First-principles data

| Formula | Space group | Case | Method | Work function Φ [eV] |
|---|---|---|---|---|
| Cd4TlBiAs4 | P2/m | (001) surface | r²SCAN | 3.74 |
| PbSn2 | C2/m | (011) surface | r²SCAN | 3.89 |
| Ta2Co3Ni | R-3m | (11-26) surface | r²SCAN | 4.34 |
| V4AlC4 | I4/m | (001) surface | GGA-PBEsol | 4.26 |
| Fe4GaS8 | F-43m | (100) surface | r²SCAN | 5.53 |
| NiPd2Se | Cmcm | (001) surface, NM calculation | r²SCAN | 4.95 |
| Sc3NiC4 | Immm | (112) surface, NM calculation | r²SCAN | 3.38 |
| Y2Mn3Si | R-3m | (10-17) surface | r²SCAN | 3.23 |
| VCrAl | P3m1 | (11-20) surface | r²SCAN | 4.73 |
| U4Co3Ni | P-4m2 | (113) surface | r²SCAN | 3.56 |
| Ti2Mn2FeAl | Cmcm | (010) surface | r²SCAN | 4.14 |
| V2P | Pnma | (101) surface | r²SCAN | 4.25 |
| TcN | Pm-3m | (310) surface | r²SCAN | 4.47 |
| CrTa2O7 | I-4m2 | (001) surface | r²SCAN | 8.22 |
| VFeP | Pnma | (210) surface | r²SCAN | 4.60 |
| BaB2C4 | Ama2 | (100) surface | r²SCAN | 2.06 |